Simulation summary

| Compound | Space group | System | Method | Result |
|---|---|---|---|---|
| NaHf3Te6 | #164 | - | the bands' velocities (r²SCAN, with PBEsol's spin-orbit correction) | plasma frequency (r2SCAN, with any SOC correction) 2.41 eV |
| Ti3O3N2 | #63 | - | r2SCAN meta-GGA | cell volume per atom 11.4 Å^3/atom |
| A15 Cr3Si | - | - | r²SCAN, from the optical spectrum | Drude plasma frequency 4.21 eV |
| AgCdGaTe3 | #8 | temperature: 300 | Boltzmann equation in PET-OMat, on a structure that the potential relaxed and DFT didn't | average κL at 300 K (MLIP, BTE) 1.74 W/(m K); largest eigenvalue of the κl tensor at 300 K (MLIP + BTE) 1.79 W/(m K); smallest eigenvalue of κ_lat (ML potential, phonon BTE, T = 300 K) 1.65 W/(m K); lattice thermal conductivity anisotropy ratio κ_max/κ_min at 300 K (BTE, machine-learned potential) 1.08; mean phonon thermal conductivity κph at 300 K for isotopically pure material (Boltzmann transport, machine-learned force field) 1.75 W/(m K); phonon ⟨Γ/ω⟩ at 300 K (MLIP, BTE) 3.69 % |
| Sc11Se12 | Cmmm | - | r2SCAN meta-GGA | smallest eigenvalue of the plasma frequency tensor 3.80 eV; principal plasma energy ratio ħω_p,mid/ħω_p,max 0.93; solar absorptance of a flat surface 46 %; T_vis (daylight, 10 nm thick film) 86 %; plasmonic quality factor −ε1/ε2 at 633 nm 0.63; reflectance R at λ = 633 nm 39 % |
| CaGa2GeN4 | #121 | - | HSE06 hybrid DFT | calculated minimum direct energy gap 2.91 eV |
| Mg2Al2S5 | P-3m1 | - | Boltzmann equation in r²SCAN+rVV10 | ratio of coherence conductivity κc to total lattice thermal conductivity κL at 300 K (BTE with the r2SCAN functional) 1.69 %; average phonon broadening relative to mode frequency at 300 K from the BTE with the r2SCAN functional 1.26 % |
| Ga2SbP | #115 | (113) slab | r2SCAN meta-GGA | γ_surf 0.65 J m-2 |